- (11-20)-oriented SnGeSeTe surface in R3m, rhombohedral, film thickness 4.2 Å: r²SCAN ionization potential (IP) 4.94 eV
- Fe<sub>2</sub>CoPt<sub>2</sub>Ni<sub>3</sub> in C2/m, monoclinic: GGA-PBE near-Fermi-level density of states (DOS, window half-width ≈ 0.4 eV) 0.877 states/eV per atom, spin polarization near the Fermi level -55.29 %, largest single-site spin moment (m<sub>max</sub>) 2.954 Bohr magnetons
- rock-salt caesium chloride in Fm-3m, cubic, selenium substitutional on chlorine, 1 out of 16: GGA-PBE theoretical largest energy gap near the Fermi level 3.425 eV, theoretical energy separation between the highest filled and lowest empty states 0.000 eV [lab value: undoped CsCl (Pm-3m): band gap = 8.3 eV]
- Pt<sub>2</sub>Al<sub>3</sub> in P-3m1, trigonal, neutral platinum-site vacancy, supercell of 30 atoms, under aluminum-rich conditions: GGA-PBE (remark: doubtful: it includes the strain energy of another functional's geometry) defect formation enthalpy ΔH<sub>f</sub> 0.55 eV